{"formula": "orthorhombic ordered PtSe0.5S0.5", "sg": "Fmmm", "xc": "RPA@r²SCAN", "enthalpy of mixing ΔH_mix from the P42/mmc end members PtS and PtSe [meV per atom]": 13.70}